First-principles data

TiCu4Te4 (P-43m), temperature: 300
functional: DFT (r2SCAN)
lattice thermal conductivity κL in the c direction at 300 K from the phonon BTE with the r2SCAN functional: 5.03 W/(m K)

InZn2AgTe4 (I-4), temperature: 300
functional: DFT (r2SCAN)
lattice thermal conductivity κL in the c direction at 300 K from the phonon BTE with the r2SCAN functional: 3.77 W/(m K)

CuAlTe2 (I-42d), temperature: 300
functional: DFT (r2SCAN)
lattice thermal conductivity κL in the c direction at 300 K from the phonon BTE with the r2SCAN functional: 9.75 W/(m K)
measured: thermal conductivity 0.032 W/(cm K), or 3.2 W/(m K) (chalcopyrite)

GaMg2SbO6 (R3), temperature: 300
functional: DFT (r2SCAN)
lattice thermal conductivity κL in the c direction at 300 K from the phonon BTE with the r2SCAN functional: 10.31 W/(m K)

Ge3P4 (P-43m)
functional: DFT (r2SCAN)
lattice thermal conductivity κL in the c direction at 300 K from the phonon BTE with the r2SCAN functional: 24.62 W/(m K)

zincblende InSb, temperature: 300
functional: r2SCAN+rVV10
lattice thermal conductivity κL in the c direction at 300 K from the phonon BTE with the r2SCAN functional: 15.75 W/(m K)
measured: thermal conductivity 0.18 W/(cm K) (300 K)

ZnMg2O3 (Immm), temperature: 300
functional: r2SCAN+rVV10
lattice thermal conductivity κL in the c direction at 300 K from the phonon BTE with the r2SCAN functional: 18.33 W/(m K)
gain in phonon thermal conductivity at 300 K on removing isotope scattering (r2SCAN with a dispersion correction): 2.7 %

Cd2MgTe3 (Imm2), temperature: 300
functional: DFT (r2SCAN)
lattice thermal conductivity κL in the c direction at 300 K from the phonon BTE with the r2SCAN functional: 5.01 W/(m K)
lattice thermal conductivity enhancement on isotopic purification at 300 K (r2SCAN): 1.6 %

ordered Mg0.2Zn0.8Te (I-4), temperature: 300
functional: DFT (r2SCAN)
lattice thermal conductivity κL in the c direction at 300 K from the phonon BTE with the r2SCAN functional: 13.41 W/(m K)

Mg3SeS2 (C2/c), temperature: 300
functional: DFT (r2SCAN)
lattice thermal conductivity κL in the c direction at 300 K from the phonon BTE with the r2SCAN functional: 5.13 W/(m K)

AgCdGaTe3 (I-42d), temperature: 300
functional: r2SCAN+rVV10
lattice thermal conductivity κL in the c direction at 300 K from the phonon BTE with the r2SCAN functional: 1.39 W/(m K)

Zn2GeS4 (I-4), temperature: 300
functional: DFT (r2SCAN)
lattice thermal conductivity κL in the c direction at 300 K from the phonon BTE with the r2SCAN functional: 10.39 W/(m K)

InZnAsSe (Pmn21), temperature: 300
functional: r2SCAN+rVV10
lattice thermal conductivity κL in the c direction at 300 K from the phonon BTE with the r2SCAN functional: 9.57 W/(m K)

MgAg2GeO4 (Pc), temperature: 300
functional: DFT (r2SCAN)
lattice thermal conductivity κL in the c direction at 300 K from the phonon BTE with the r2SCAN functional: 0.78 W/(m K)

SnBeAg2Se4 (I-4), temperature: 300
functional: DFT (r2SCAN)
lattice thermal conductivity κL in the c direction at 300 K from the phonon BTE with the r2SCAN functional: 0.68 W/(m K)

Zn4TeSe2S (R3m), temperature: 300
functional: DFT (r2SCAN)
lattice thermal conductivity κL in the c direction at 300 K from the phonon BTE with the r2SCAN functional: 8.72 W/(m K)

perovskite GaLuO3 (Pnma), temperature: 300
functional: DFT (r2SCAN)
lattice thermal conductivity κL in the c direction at 300 K from the phonon BTE with the r2SCAN functional: 6.62 W/(m K)

Ag2MgSiTe4 (I-4), temperature: 300
functional: r2SCAN+rVV10
lattice thermal conductivity κL in the c direction at 300 K from the phonon BTE with the r2SCAN functional: 0.77 W/(m K)

hexagonal GaP, temperature: 300, grain: 1
functional: DFT (r2SCAN)
lattice thermal conductivity κL in the c direction at 300 K from the phonon BTE with the r2SCAN functional: 103.81 W/(m K)
measured: GaP (F-43m): thermal conductivity 79.5 W/(m K) (298 K)

Mg2Rb2Te3 (Pnma), temperature: 300
functional: r2SCAN+rVV10
lattice thermal conductivity κL in the c direction at 300 K from the phonon BTE with the r2SCAN functional: 0.57 W/(m K)

AlCd2AgS4 (Pmn21), temperature: 300
functional: r2SCAN+rVV10
lattice thermal conductivity κL in the c direction at 300 K from the phonon BTE with the r2SCAN functional: 1.59 W/(m K)

CaY2Se2S2 (Pnma), temperature: 300
functional: r2SCAN+rVV10
lattice thermal conductivity κL in the c direction at 300 K from the phonon BTE with the r2SCAN functional: 1.56 W/(m K)

SnZrO4 (P2/c), temperature: 300, grain: 20
functional: DFT (r2SCAN)
lattice thermal conductivity κL in the c direction at 300 K from the phonon BTE with the r2SCAN functional: 13.76 W/(m K)

La3YO6 (R-3), temperature: 300
functional: DFT (r2SCAN)
lattice thermal conductivity κL in the c direction at 300 K from the phonon BTE with the r2SCAN functional: 6.52 W/(m K)